Computed values

Ba$_2$Co(SeO$_3$)$_2$Cl$_2$ (Pnnm) | r2SCAN+U | 1D u$_{rms}$(Ba) at 0 K 0.040 angstrom | 1D u$_{rms}$(Co) at 0 K 0.044 angstrom | 1D u$_{rms}$(Se) at 0 K 0.040 angstrom | 1D u$_{rms}$(Cl) at 0 K 0.061 angstrom | 1D u$_{rms}$(O) at 0 K 0.064 angstrom